First-principles data

Q: What does r²SCAN+U+rVV10 give for ZnMnCl₄ (zinc manganese chloride) (P2/m, no. 10)?
A: The in-plane conduction-band effective mass is 0.56 m₀, the m_e* (DOS) is 0.74 m₀, the effective density of states in the conduction band at 300 K is 1.6e+19 cm^-3, the separation between the lowest conduction band and the next one of the same spin is 0.23 eV, the hole effective mass m_p* is 3.3 m₀ and the effective hole mass in the layer plane is 2.3 m₀.

Q: What does r²SCAN+rVV10 give for calcium borohydride diammoniate (Ca(NH₃)₂(BH₄)₂) (Pbcn, no. 60)?
A: The in-plane conduction-band effective mass is 0.72 m₀, the m_e* (DOS) is 0.77 m₀, the effective density of states in the conduction band at 300 K is 1.7e+19 cm^-3, the energy separation between the two lowest conduction bands is 0.28 eV, the hole effective mass m_p* is 2.6 m₀ and the effective hole mass in the layer plane is 4.5 m₀.

Q: What does r²SCAN+rVV10 give for HgAuBr₄ (mercury gold bromide) (C2/c, no. 15)?
A: The in-plane conduction-band effective mass is 5.8 m₀, the m_e* (DOS) is 7.3 m₀, the effective density of states in the conduction band at 300 K is 4.9e+20 cm^-3, the separation between the lowest conduction band and the next one of the same spin is 0.00 eV, the hole effective mass m_p* is 2.5 m₀ and the effective hole mass in the layer plane is 3.7 m₀.

Q: What does r²SCAN+rVV10 give for scandium oxide chloride (ScOCl) (Pmmn, no. 59)?
A: The in-plane conduction-band effective mass is 1.4 m₀, the m_e* (DOS) is 4.4 m₀, the effective density of states in the conduction band at 300 K is 2.3e+20 cm^-3, the energy separation between the two lowest conduction bands is 0.00 eV, the hole effective mass m_p* is 2.0 m₀ and the effective hole mass in the layer plane is 1.5 m₀.

Task: estimate the r²SCAN+rVV10 result for AgSeO3 (C2/m).
Answer: in-plane conduction-band effective mass 1.4 m₀, m_e* (DOS) 2.4 m₀, effective density of states in the conduction band at 300 K 9.2e+19 cm^-3, separation between the lowest conduction band and the next one of the same spin 0.16 eV, hole effective mass m_p* 3.4 m₀ and effective hole mass in the layer plane 6.9 m₀

Task: estimate the r²SCAN+U+rVV10 result for VClF (C2/m).
Answer: in-plane conduction-band effective mass 2.5 m₀, m_e* (DOS) 9.9 m₀, effective density of states in the conduction band at 300 K 7.8e+20 cm^-3, separation between the lowest conduction band and the next one of the same spin 0.28 eV, hole effective mass m_p* 13 m₀ and effective hole mass in the layer plane 11 m₀

Task: estimate the r²SCAN+rVV10 result for diindium trisulfide (In₂S₃) (Cmc2₁, no. 36).
Answer: in-plane conduction-band effective mass 0.19 m₀, m_e* (DOS) 0.18 m₀, effective density of states in the conduction band at 300 K 2e+18 cm^-3, energy separation between the two lowest conduction bands 1.10 eV, hole effective mass m_p* 0.96 m₀ and effective hole mass in the layer plane 1.6 m₀

Task: estimate the r²SCAN+rVV10 result for C₈H₇BaNO₅ (P-1, no. 2).
Answer: in-plane conduction-band effective mass 2.0 m₀, m_e* (DOS) 3.5 m₀, effective density of states in the conduction band at 300 K 1.7e+20 cm^-3, energy separation between the two lowest conduction bands 0.10 eV, hole effective mass m_p* 24 m₀ and effective hole mass in the layer plane 22 m₀

Q: What does r²SCAN+rVV10 give for Ba(OH)I·4H₂O (P-1, no. 2)?
A: The in-plane conduction-band effective mass is 0.39 m₀, the m_e* (DOS) is 0.44 m₀, the effective density of states in the conduction band at 300 K is 7.4e+18 cm^-3, the energy separation between the two lowest conduction bands is 1.45 eV, the hole effective mass m_p* is 2.7 m₀ and the effective hole mass in the layer plane is 1.8 m₀.

Task: estimate the r²SCAN+rVV10 result for SrTeO₃·H₂O (P2₁/c, no. 14).
Answer: in-plane conduction-band effective mass 2.3 m₀, m_e* (DOS) 2.1 m₀, effective density of states in the conduction band at 300 K 7.7e+19 cm^-3, energy separation between the two lowest conduction bands 0.30 eV, hole effective mass m_p* 5.9 m₀ and effective hole mass in the layer plane 4.5 m₀

Task: estimate the r²SCAN+rVV10 result for LiPtCl₄ (lithium platinum chloride) (C2/c, no. 15).
Answer: in-plane conduction-band effective mass 13 m₀, m_e* (DOS) 11 m₀, effective density of states in the conduction band at 300 K 8.8e+20 cm^-3, separation between the lowest conduction band and the next one of the same spin 0.00 eV, hole effective mass m_p* 11 m₀ and effective hole mass in the layer plane 7.9 m₀

Task: estimate the r²SCAN+rVV10 result for Cr1 Ge1 Li1 S3 (P2₁/m, no. 11).
Answer: in-plane conduction-band effective mass 1.9 m₀, m_e* (DOS) 5.4 m₀, effective density of states in the conduction band at 300 K 3.1e+20 cm^-3, separation between the lowest conduction band and the next one of the same spin 0.01 eV, hole effective mass m_p* 1.4 m₀ and effective hole mass in the layer plane 0.95 m₀

Q: What does r²SCAN+rVV10 give for PuBr3-type neodymium tribromide?
A: The in-plane conduction-band effective mass is 1.1 m₀, the m_e* (DOS) is 1.1 m₀, the effective density of states in the conduction band at 300 K is 2.9e+19 cm^-3, the energy separation between the two lowest conduction bands is 0.23 eV, the hole effective mass m_p* is 1.0 m₀ and the effective hole mass in the layer plane is 0.76 m₀.

Task: estimate the r²SCAN+rVV10 result for Cl3 F1 Sn2 (C2/m, no. 12).
Answer: in-plane conduction-band effective mass 0.53 m₀, m_e* (DOS) 0.76 m₀, effective density of states in the conduction band at 300 K 1.7e+19 cm^-3, energy separation between the two lowest conduction bands 0.60 eV, hole effective mass m_p* 3.1 m₀ and effective hole mass in the layer plane 2.9 m₀

Task: estimate the r²SCAN+rVV10 result for LiAgUTe₃ (lithium silver uranium telluride) (Cmcm, no. 63).
Answer: in-plane conduction-band effective mass 1.6 m₀, m_e* (DOS) 2.5 m₀, effective density of states in the conduction band at 300 K 1e+20 cm^-3, separation between the lowest conduction band and the next one of the same spin 0.17 eV, hole effective mass m_p* 2.4 m₀ and effective hole mass in the layer plane 1.6 m₀

Q: What does r²SCAN+U+rVV10 give for MnH₁₀C₈O₁₂ (P-1, no. 2)?
A: The in-plane conduction-band effective mass is 3.3 m₀, the m_e* (DOS) is 6.2 m₀, the effective density of states in the conduction band at 300 K is 3.9e+20 cm^-3, the separation between the lowest conduction band and the next one of the same spin is 0.27 eV, the separation between the spin-up and spin-down conduction band minima is 0.00 eV and the hole effective mass m_p* is 8.7 m₀.

Task: estimate the r²SCAN+U+rVV10 result for titanous chloride (TiCl₃) (C2/c, no. 15).
Answer: in-plane conduction-band effective mass 11 m₀, m_e* (DOS) 8.7 m₀, effective density of states in the conduction band at 300 K 6.4e+20 cm^-3, separation between the lowest conduction band and the next one of the same spin 0.00 eV, density of states effective mass of holes 15 m₀ and N_v at 300 K 1.4e+21 cm^-3

Task: estimate the r²SCAN+rVV10 result for CdSb2S3Br2 (C2/m).
Answer: in-plane conduction-band effective mass 0.29 m₀, m_e* (DOS) 0.93 m₀, effective density of states in the conduction band at 300 K 2.2e+19 cm^-3, energy separation between the two lowest conduction bands 0.30 eV, hole effective mass m_p* 2.2 m₀ and effective hole mass in the layer plane 1.7 m₀

Task: estimate the r²SCAN+rVV10 result for Cd1 I1 Po1 (C2/m, no. 12).
Answer: in-plane conduction-band effective mass 0.23 m₀, m_e* (DOS) 0.36 m₀, effective density of states in the conduction band at 300 K 5.4e+18 cm^-3, energy separation between the two lowest conduction bands 1.18 eV, hole effective mass m_p* 0.42 m₀ and effective hole mass in the layer plane 0.32 m₀

Task: estimate the r²SCAN+rVV10 result for Au4 Cl1 I3 (Cmm2, no. 35).
Answer: in-plane conduction-band effective mass 0.70 m₀, m_e* (DOS) 0.93 m₀, effective density of states in the conduction band at 300 K 2.3e+19 cm^-3, energy separation between the two lowest conduction bands 0.41 eV, hole effective mass m_p* 0.61 m₀ and effective hole mass in the layer plane 0.41 m₀

Task: estimate the r²SCAN+rVV10 result for AgP₁₅ (silver phosphide) (P-1, no. 2).
Answer: in-plane conduction-band effective mass 0.85 m₀, m_e* (DOS) 1.0 m₀, effective density of states in the conduction band at 300 K 2.5e+19 cm^-3, energy separation between the two lowest conduction bands 0.12 eV, hole effective mass m_p* 0.83 m₀ and effective hole mass in the layer plane 0.77 m₀

Q: What does r²SCAN+rVV10 give for C₁₂H₈CoN₂O₆ (C2/c, no. 15)?
A: The in-plane conduction-band effective mass is 5.5 m₀, the m_e* (DOS) is 7.9 m₀, the effective density of states in the conduction band at 300 K is 5.6e+20 cm^-3, the separation between the lowest conduction band and the next one of the same spin is 0.00 eV, the density of states effective mass of holes is 22 m₀ and the N_v at 300 K is 2.5e+21 cm^-3.

Q: What does r²SCAN+rVV10 give for As1 Au1 Te2 (P2, no. 3)?
A: The in-plane conduction-band effective mass is 0.31 m₀, the m_e* (DOS) is 0.94 m₀, the effective density of states in the conduction band at 300 K is 2.3e+19 cm^-3, the energy separation between the two lowest conduction bands is 0.14 eV, the hole effective mass m_p* is 0.19 m₀ and the effective hole mass in the layer plane is 0.13 m₀.

Q: What does r²SCAN+rVV10 give for CaZrCl₆ (calcium zirconium chloride) (C2/m, no. 12)?
A: The in-plane conduction-band effective mass is 1.9 m₀, the m_e* (DOS) is 2.7 m₀, the effective density of states in the conduction band at 300 K is 1.1e+20 cm^-3, the energy separation between the two lowest conduction bands is 0.06 eV, the hole effective mass m_p* is 4.0 m₀ and the effective hole mass in the layer plane is 3.1 m₀.